Q: What does r2SCAN give for a defect pair of Al at the Si position and B at the Si position in 4H-SiC (#186) (lowest-energy configuration for each charge state) (remark: not checked against measurements)?
A: The lowest principal value of the force dipole tensor at defect charge q = 0 (positive when it dilates the crystal) is -5.3 eV, the second-largest principal component of the elastic dipole tensor for charge state 0 (positive if the defect expands the lattice) is -0.1 eV and the largest principal value of the elastic dipole tensor in charge state 0 (positive for lattice expansion) is 0.6 eV.

Task: estimate the HSE06 result for a defect pair of Ca at the Al position and the H interstitial in wurtzite AlN (lowest-energy configuration for each charge state) (remark: not checked against measurements).
Answer: lowest principal value of the force dipole tensor at defect charge q = 0 (positive when it dilates the crystal) 15.4 eV, second-largest principal component of the elastic dipole tensor for charge state 0 (positive if the defect expands the lattice) 19.9 eV and largest principal value of the elastic dipole tensor in charge state 0 (positive for lattice expansion) 19.9 eV

Task: estimate the r2SCAN result for a defect pair of F at the O position and La at the Hf position in m-HfO2 (lowest-energy configuration for each charge state) (remark: not checked against measurements).
Answer: lowest principal value of the force dipole tensor at defect charge q = 0 (positive when it dilates the crystal) 13.8 eV, second-largest principal component of the elastic dipole tensor for charge state 0 (positive if the defect expands the lattice) 21.5 eV and largest principal value of the elastic dipole tensor in charge state 0 (positive for lattice expansion) 23.2 eV

Q: What does HSE06 give for a defect pair of As at the N position and Zn at the Ga position in wurtzite GaN (#186) (lowest-energy configuration for each charge state) (remark: not checked against measurements)?
A: The lowest eigenvalue of the elastic dipole tensor in charge state -1, with the Fermi level at the VBM (positive for lattice expansion) is 21.2 eV, the second-largest principal value of the elastic dipole tensor P_ij at q = -1 with the Fermi level at the valence band edge (positive sign for expansion) is 21.9 eV and the largest elastic dipole eigenvalue at charge -1, Fermi energy at the valence-band maximum (positive if the lattice expands) is 25.1 eV.

Q: What does DD-r2SCAN give for a defect pair of F at the O position and Mg at the Si position in quartz (SiO2) (#154) (lowest-energy configuration for each charge state) (remark: the supercell may bias an open shell's anisotropy; not checked against measurements)?
A: The lowest principal value of the force dipole tensor at defect charge q = 0 (positive when it dilates the crystal) is 0.1 eV, the second-largest principal component of the elastic dipole tensor for charge state 0 (positive if the defect expands the lattice) is 1.7 eV and the largest principal value of the elastic dipole tensor in charge state 0 (positive for lattice expansion) is 8.8 eV.

Task: estimate the DD-r2SCAN result for a defect pair of Hf at the La position and Sr at the La position in hexagonal La2O3 (#164) (lowest-energy configuration for each charge state) (remark: the supercell may bias an open shell's anisotropy; unreliable, as a carrier is only weakly bound; not checked against measurements).
Answer: lowest eigenvalue of the elastic dipole tensor in charge state -1, with the Fermi level at the VBM (positive for lattice expansion) -2.3 eV, second-largest principal value of the elastic dipole tensor P_ij at q = -1 with the Fermi level at the valence band edge (positive sign for expansion) -1.4 eV and largest elastic dipole eigenvalue at charge -1, Fermi energy at the valence-band maximum (positive if the lattice expands) 2.9 eV

Task: estimate the DD-r2SCAN result for Pt on Ga's site in zinc-blende GaP (F-43m) (in its lowest form at each charge) (remark: the spin is unsure; not checked against measurements).
Answer: lowest eigenvalue of the elastic dipole tensor in charge state +1, with the Fermi level at the VBM (positive for lattice expansion) -4.5 eV, second-largest principal value of the elastic dipole tensor P_ij at q = +1 with the Fermi level at the valence band edge (positive sign for expansion) -4.5 eV and largest elastic dipole eigenvalue at charge +1, Fermi energy at the valence-band maximum (positive if the lattice expands) 6.1 eV

Q: What does r2SCAN give for a defect pair of N at the O position and Ti at the Hf position in HfSiO4 (#141) (lowest-energy configuration for each charge state) (remark: the supercell may bias an open shell's anisotropy; not checked against measurements)?
A: The lowest principal value of the force dipole tensor at defect charge q = 0 (positive when it dilates the crystal) is -8.1 eV, the second-largest principal component of the elastic dipole tensor for charge state 0 (positive if the defect expands the lattice) is -5.7 eV and the largest principal value of the elastic dipole tensor in charge state 0 (positive for lattice expansion) is -2.6 eV.

Task: estimate the r2SCAN result for the Ag interstitial in alpha-Al2O3 (#167) (lowest-energy configuration for each charge state) (remark: the same atoms are lower as another defect; the supercell may bias an open shell's anisotropy; not checked against measurements).
Answer: lowest eigenvalue of the elastic dipole tensor in charge state +3, with the Fermi level at the VBM (positive for lattice expansion) 20.6 eV, second-largest principal value of the elastic dipole tensor P_ij at q = +3 with the Fermi level at the valence band edge (positive sign for expansion) 20.6 eV and largest elastic dipole eigenvalue at charge +3, Fermi energy at the valence-band maximum (positive if the lattice expands) 58.6 eV

Q: What does DD-r2SCAN give for a defect pair of Be at the Ga position and Li at the Ga position in β-Ga2O3 (lowest-energy configuration for each charge state) (remark: not checked against measurements)?
A: The lowest eigenvalue of the elastic dipole tensor in charge state -1, with the Fermi level at the VBM (positive for lattice expansion) is -1.4 eV, the second-largest principal value of the elastic dipole tensor P_ij at q = -1 with the Fermi level at the valence band edge (positive sign for expansion) is 0.1 eV and the largest elastic dipole eigenvalue at charge -1, Fermi energy at the valence-band maximum (positive if the lattice expands) is 2.6 eV.